First-principles data

HSE06 ΔSCF on r²SCAN+rVV10 geometries run on amorphous InGaZnO4 with 6.9 OH per nm², surface Ga atom (bonded to 3 O, and to O of the adsorbate; 1.5 Å below the adsorbate-free surface's top heavy atom) beside the adsorbed product of the step O-SnBr3* + H2O → O-SnBr2(OH)* + HBr (earlier: SnBr4 binds at O-H and loses Br as HBr), coverage 0.86 per nm² (remark: its lab check passed, but had no case like this; one small patch, and a learned potential made the glass; the surface is metastable, as it has a lower form; its calibration, in a metal, may not carry over; the product may have lower forms) finished: binding energy Eb of the gallium 2p3/2 level with respect to the vacuum level of the surface without adsorbates (calibrated to one measured line) = 1122.66 eV
r²SCAN ΔSCF on r²SCAN+rVV10 geometries run on pristine GaN(10-10), surface Ga atom (bonded to 3 N, and to N of the adsorbate; 0.1 Å below the adsorbate-free surface's top heavy atom; one of 2 alike) beside reacted SiH(NMe2)3 (split into C4H13N2Si (on Ga and N) and C2H6N (on Ga)), surface coverage 1.01 nm⁻² (remark: its lab check passed, but had no case like this; its calibration, in a metal, may not carry over; other products may be lower) finished: binding energy Eb of the gallium 2p3/2 level with respect to the vacuum level of the surface without adsorbates (calibrated to one measured line) = 1121.73 eV
PBEsol ΔSCF on r²SCAN+rVV10 geometries run on bare (010) β-Ga2O3, surface Ga atom (bonded to 3 O, and to F of the adsorbate; 0.2 Å below the adsorbate-free surface's top heavy atom; one of 2 alike) beside reacted MoF6 (split into F4Mo (on Ga and O) and 2 × F (on Ga)), surface coverage 0.73 nm⁻² (remark: its lab check passed, but had no case like this; the surface is metastable, as it has a lower form; its calibration, in a metal, may not carry over; other products may be lower) finished: binding energy Eb of the gallium 2p3/2 level with respect to the vacuum level of the surface without adsorbates (calibrated to one measured line) = 1123.17 eV
r²SCAN ΔSCF on r²SCAN+rVV10 geometries run on pristine GaAs(110), surface Ga atom (bonded to 3 As, and to O of the adsorbate; 0.5 Å below the adsorbate-free surface's top heavy atom) beside intact adsorbed H2O2, surface coverage 0.74 nm⁻² (remark: its lab check passed, but had no case like this; its calibration, in a metal, may not carry over; at best metastable, as a reacted form is lower) finished: binding energy Eb of the gallium 2p3/2 level with respect to the vacuum level of the surface without adsorbates (calibrated to one measured line) = 1122.03 eV